{"formula": "GaSb:Te (F-43m, N_Te = 2.7×10²⁰ cm⁻³, 1.56% of Sb sites)", "case": "neutral dopants in a periodic supercell, lattice constants fixed at the undoped r2SCAN+rVV10 values, without SOC", "xc": "LAK on r²SCAN geometries", "remark": "the same calculation in HSE06 missed its lab check; the sampled k-points may miss some valleys", "Fermi level relative to the valence band maximum [eV]": 1.099, "increase in the optical gap ΔE_g,opt [eV]": 0.377, "electron optical effective mass [m0]": 0.167, "bare plasma energy [eV]": 1.51}